fcc Al | DFT (LDA) | theoretical band-gap energy: 0.00 eV [observed: band gap 0 eV (a metal, no gap)]
Ga1 Ge1 Li1 S3 Se1 (space group P1, triclinic) | DFT-PBEsol | compression modulus: 30 GPa